Calculated properties

With HSE06+D3(BJ), we obtain for triclinic C₁₀H₈Br₂Cl₂N₂Pd [#2] (at 1 GPa) a calculated E_gap of 4.00 eV.